| Crystal | Symmetry | Functional | Energy of formation [eV per atom] |
|---|---|---|---|
| monoclinic N<sub>2</sub>PbSiV<sub>4</sub> | P2/m | PET-OMAD-S (machine-learned potential) | -0.7 |
| monoclinic Ca<sub>2</sub>N<sub>3</sub>PSnZr | Pm | MACE-MPA-0 (machine-learned potential) | -0.8 |